DFT results

The (0001) surface of TiTaAuN [R-3m] was studied in r2SCAN, where its workfunction equals 4.20 eV.
Mo6ThS8 [R-3] was studied in r2SCAN+rVV10, where its net spin moment equals 0.00 μB/atom.